First-principles data

Formula; Case; Method; Remark; Energy of the highest occupied electronic state in the slab's upper half, with the vacuum level at zero [eV]; CBM of the slab's upper half vs. vacuum [eV]
Si(110), with one H on each top Si atom, after replacing 4.8 H per nm² by I; 1.25 nm² cell; HSE06//r²SCAN+rVV10; r2SCAN+rVV10 missed its lab check on level shifts; -5.50; -4.01
HBr/GaAs(110) (4.4 molecules nm⁻² adsorbed on the clean surface); 1.35 nm² slab cell; HSE06//r²SCAN+rVV10; r2SCAN+rVV10 missed its lab check on level shifts; -6.35; -4.35
a rearranged form of bare monoclinic ZrO2(001), after replacing 0.9 O per nm² by 2 F each; 1.07 nm² cell; r²SCAN+rVV10; a rebuilt layer, which a real surface needn't reach; -7.86; -3.35
(1-102) surface of α-Al2O3 with 0.8 HBr per nm² adsorbed on the clean surface; 1.22 nm² slab cell; HSE06//r²SCAN+rVV10; -; -7.55; -1.91
β-Si3N4(0001) bearing 6.0 NH2 and 6.0 NH per nm², following the adsorption of 5.3 HF per nm²; 1.50 nm² slab cell; HSE06//r²SCAN+rVV10; -; -5.39; -0.78
a rearranged form of amorphous Ta2O5 with OH, after adsorbing 0.8 HCl per nm²; 1.27 nm² cell; HSE06//r²SCAN+rVV10; "one patch of a glass that a learned potential made; the starting surface has a lower form"; -7.60; -3.10
Ge(110) with top-site H termination (one H per top Ge atom) and 6.6 Br per nm² substituted for H; 1.36 nm² slab cell; HSE06//r²SCAN+rVV10; r2SCAN+rVV10 missed its lab check on level shifts; -5.92; -4.52
initially bare tetragonal SrTiO3(001), TiO2-ended, after replacing 2.5 O per nm² by 2 F each; 1.21 nm² cell; r²SCAN+rVV10; -; -7.39; -4.97
otherwise bare anatase TiO2(001) slab carrying 5.5 adsorbed HF per nm²; 1.28 nm² slab cell; HSE06//r²SCAN+rVV10; "a rebuilt layer, which a real surface needn't reach; the starting surface has a lower form"; -8.15; -4.33
4H-SiC(000-1):H (1 ML H on the top C layer) after substitution of 1.0 H nm⁻² by F; 0.98 nm² slab cell; r²SCAN+rVV10; "on the hexagonally stacked one of this polytype's two terraces; this method missed its lab check on level shifts"; -4.50; -1.63
Cl adsorbed on clean diamond C(100)-2×1 with unbuckled dimers, 15.8 atoms/nm²; 1.01 nm² slab cell; HSE06//r²SCAN+rVV10; "a rebuilt layer, which a real surface needn't reach; r2SCAN+rVV10 missed its lab check on level shifts; r2SCAN+rVV10's magnetism here may be an artefact"; -5.64; -4.48
initially bare WO3(001) (monoclinic phase), 3.7 O/nm² exchanged, 2 F in for every O out; 1.08 nm² slab cell; r²SCAN+rVV10; a rebuilt layer, which a real surface needn't reach; -9.51; -7.15
HCl/Cu2O(111) (14.5 molecules nm⁻² adsorbed on the clean surface); 1.24 nm² slab cell; r²SCAN+rVV10; a rebuilt layer, which a real surface needn't reach; -5.59; -4.34
AlN(10-10) whose top Al and N atoms carry one NH2 and one H respectively, after Br has displaced 4.3 NH2 per nm²; 0.93 nm² slab cell; r²SCAN+rVV10; -; -6.29; -1.54
HBr-treated bixbyite Y2O3(111) (bare before treatment, 6.2 HBr/nm² adsorbed); 1.94 nm² slab cell; HSE06//r²SCAN+rVV10; a rebuilt layer, which a real surface needn't reach; -7.76; -2.38
rutile GeO2(110) pre-fluorinated to 5.6 terminal and 5.6 bridging F per nm², with 1.9 HF per nm² subsequently adsorbed; 1.07 nm² slab cell; HSE06//r²SCAN+rVV10; sensitive to the slab's thickness; -11.02; -6.95